Simulation summary

Ba5Nb4O15 (P-3m1) | PBEsol (remark: doubtful) | hole eff. mass (directional harmonic avg.) 1.472 m0
TaMn (Pm-3m), (110) surface, 6.4 Å film | r²SCAN | density of states within about 0.2 eV of the Fermi energy 0.745 states/eV per atom | spin polarization ratio near the Fermi energy -37.22 % | largest single-site spin moment (m_max) 2.749 Bohr magnetons
Cs2PaF7 (C2/c), (001) surface, 3.5 Å film | HISS | computed Eg^dir 7.821 eV
CoPdAs6 (C2/m), Ge atom occupying an As lattice site (Ge(As)) (site 3 of 4), 1 in 24 | r2SCAN+rVV10 | ΔE_sub -0.15 eV